CaCuF5 (P-1), Na substituting for Ca, 1 in 4 / HSE03 (remark: not the ground state; doubtful: the cells may be in different spin or electronic states, so their differences needn't come from the stated change) / net spin moment of the cell 3 μB
TiCo (Pm-3m), V substituting for Co, 1 in 16 / GGA-PBEsol (remark: doubtful) / net spin moment of the cell 8.946 μB
Sr3IrO6 (R-3), S substituting for O (site 1 of 2), 1 in 24 / vdW-DF (remark: not the ground state) / net spin moment of the cell 12 μB / largest spin moment on one atom 1.505 μB
Ga5AlAsSb5 (Pm), neutral F interstitial, 24-atom cell / r²SCAN (remark: doubtful: the moment doesn't fit the electron count, so bands are partly filled on this k-mesh) / net spin moment of the cell 0.704 μB / largest spin moment on one atom 0.148 μB
Hg7Se2Te5 (P1), V substituting for Hg (site 5 of 7), 1 in 14 / GGA-PBEsol (remark: doubtful: the moment doesn't fit the electron count, so bands are partly filled on this k-mesh) / net spin moment of the cell 2.778 μB / largest spin moment on one atom 2.093 μB
davemaoite (CaSiO₃) (Pm3̄m, No. 221), Pd_Ca defect, 1 out of 8 / LMBJ / net spin moment of the cell 2 μB / largest spin moment on one atom 1.538 μB
ZrTi2Sn2S10 (P3m1), Br substituting for S (site 6 of 10), 1 in 30 / rVV10 (remark: doubtful: the moment doesn't fit the electron count, so bands are partly filled on this k-mesh) / net spin moment of the cell 0.552 μB / largest spin moment on one atom 0.046 μB
Mo₃VS₆Se₂ (P6̄m2, No. 187), Ta_Mo defect (site 2 of 2), 1 out of 9 / r2SCAN+rVV10 (remark: doubtful: the moment doesn't fit the electron count, so bands are partly filled on this k-mesh) / net spin moment of the cell 2.978 μB / largest spin moment on one atom 1.037 μB
Mn-Fe-Al compound MnFeAl₂ (Fm3̄m, No. 225), neutral V_Al defect, cell size N_atoms = 32 / r2SCAN+rVV10 (remark: doubtful) / net spin moment of the cell 40.36 μB
barium strontium niobium oxide Ba₃SrNb₂O₉ (P3̄m1, No. 164), Lu_Ba defect (12-fold site), 1 out of 9 / GGA-PBEsol (remark: doubtful: the moment doesn't fit the electron count, so bands are partly filled on this k-mesh) / net spin moment of the cell 0.782 μB / largest spin moment on one atom 0.059 μB
chromium manganese oxide Cr₃Mn₃O₈ (C2/m, No. 12), W_Cr defect (site 1 of 2), 1 out of 6 / GGA-PBEsol (remark: not the ground state; doubtful: the moment doesn't fit the electron count, so bands are partly filled on this k-mesh) / net spin moment of the cell 40.12 μB / largest spin moment on one atom 3.935 μB
awaruite (Ni₃Fe), Al_Ni defect, 1 out of 24 / r2SCAN+rVV10 (remark: doubtful) / net spin moment of the cell 40.27 μB